zinc-blende InP, magnesium–oxygen defect pair (Mg_In–O_P), defect charge 0, point group C3v by HSE06 at r2SCAN's lattice → Mg–O bond length at the defect (64-site supercell, single k-point) 2.116 Å